HSE06 gives the complex formed by a vacant gallium site and phosphorus-site sulfur in gallium phosphide (GaP) (charge -1, spin 1/2, about Cs symmetry, nucleus: P with 3 Ga at 2.33 to 2.37 Å, with the most spin, mean of 2 alike) (remark: the isotropic part lacks core polarization) an isotropic ³¹P hyperfine coupling a of 485 MHz and an axial ³¹P hyperfine coupling b (A∥ = a + 2b) of 114 MHz.